DFT results

| formula | symmetry | theory | density of states N(E) averaged over approximately EF ± 0.2 eV [states/eV per atom] | electron spin polarization in an energy window around EF [%] | maximum local spin moment [μ_B] |
|---|---|---|---|---|---|
| YMnSi | P4/nmm | r²SCAN | 0.487 | -60.38 | 2.424 |